{"formula": "VTiN", "sg": "P31m", "case": "spin-orbit: if heavy", "xc": "DFT (r2SCAN)", "logarithmic mean energy of the phonons that couple in r2SCAN, with any correction for spin-orbit coupling [meV]": 32.1, "London penetration depth without defects in r2SCAN, with any correction for spin-orbit coupling [nm]": 98, "coherence length without defects in r2SCAN, with any correction for spin-orbit coupling [nm]": 710, "product of λ and the phonons' mean square energy in r2SCAN, with any correction for spin-orbit coupling [meV²]": 583}
{"formula": "hcp Cd", "sg": "P63/mmc", "case": "spin-orbit: if heavy", "xc": "DFT (r2SCAN)", "logarithmic mean energy of the phonons that couple in r2SCAN, with any correction for spin-orbit coupling [meV]": 3.6, "London penetration depth without defects in r2SCAN, with any correction for spin-orbit coupling [nm]": 35, "coherence length without defects in r2SCAN, with any correction for spin-orbit coupling [nm]": 423, "spread of the superconducting gap over the Fermi surface in r2SCAN, with any correction for spin-orbit coupling [%]": 70, "product of λ and the phonons' mean square energy in r2SCAN, with any correction for spin-orbit coupling [meV²]": 31}
{"formula": "La2PdCu3", "sg": "Imm2", "case": "spin-orbit: if heavy", "xc": "DFT (r2SCAN)", "logarithmic mean energy of the phonons that couple in r2SCAN, with any correction for spin-orbit coupling [meV]": 8.6, "London penetration depth without defects in r2SCAN, with any correction for spin-orbit coupling [nm]": 56, "coherence length without defects in r2SCAN, with any correction for spin-orbit coupling [nm]": 265, "spread of the superconducting gap over the Fermi surface in r2SCAN, with any correction for spin-orbit coupling [%]": 33, "product of λ and the phonons' mean square energy in r2SCAN, with any correction for spin-orbit coupling [meV²]": 72}
{"formula": "RhLa3Se2", "sg": "Immm", "case": "spin-orbit: if heavy", "xc": "DFT (r2SCAN)", "logarithmic mean energy of the phonons that couple in r2SCAN, with any correction for spin-orbit coupling [meV]": 9.0, "London penetration depth without defects in r2SCAN, with any correction for spin-orbit coupling [nm]": 86, "coherence length without defects in r2SCAN, with any correction for spin-orbit coupling [nm]": 366, "product of λ and the phonons' mean square energy in r2SCAN, with any correction for spin-orbit coupling [meV²]": 59}
{"formula": "Al5Cu", "sg": "Cmcm", "case": "spin-orbit: if heavy", "xc": "DFT (r2SCAN)", "logarithmic mean energy of the phonons that couple in r2SCAN, with any correction for spin-orbit coupling [meV]": 24.5, "London penetration depth without defects in r2SCAN, with any correction for spin-orbit coupling [nm]": 31, "coherence length without defects in r2SCAN, with any correction for spin-orbit coupling [nm]": 7886, "product of λ and the phonons' mean square energy in r2SCAN, with any correction for spin-orbit coupling [meV²]": 291}
{"formula": "Sc4AsS3", "sg": "R-3m", "case": "spin-orbit: if heavy", "xc": "DFT (r2SCAN)", "logarithmic mean energy of the phonons that couple in r2SCAN, with any correction for spin-orbit coupling [meV]": 18.4, "London penetration depth without defects in r2SCAN, with any correction for spin-orbit coupling [nm]": 49, "coherence length without defects in r2SCAN, with any correction for spin-orbit coupling [nm]": 240, "spread of the superconducting gap over the Fermi surface in r2SCAN, with any correction for spin-orbit coupling [%]": 81, "product of λ and the phonons' mean square energy in r2SCAN, with any correction for spin-orbit coupling [meV²]": 257}
{"formula": "ZnTi2N MAX phase", "case": "spin-orbit: if heavy", "xc": "DFT (r2SCAN)", "logarithmic mean energy of the phonons that couple in r2SCAN, with any correction for spin-orbit coupling [meV]": 18.0, "London penetration depth without defects in r2SCAN, with any correction for spin-orbit coupling [nm]": 65, "coherence length without defects in r2SCAN, with any correction for spin-orbit coupling [nm]": 484, "spread of the superconducting gap over the Fermi surface in r2SCAN, with any correction for spin-orbit coupling [%]": 224, "product of λ and the phonons' mean square energy in r2SCAN, with any correction for spin-orbit coupling [meV²]": 412}
{"formula": "Zn3Mo", "sg": "I4/mmm", "case": "spin-orbit: if heavy", "xc": "DFT (r2SCAN)", "logarithmic mean energy of the phonons that couple in r2SCAN, with any correction for spin-orbit coupling [meV]": 12.4, "London penetration depth without defects in r2SCAN, with any correction for spin-orbit coupling [nm]": 62, "coherence length without defects in r2SCAN, with any correction for spin-orbit coupling [nm]": 926, "product of λ and the phonons' mean square energy [meV²]": 101}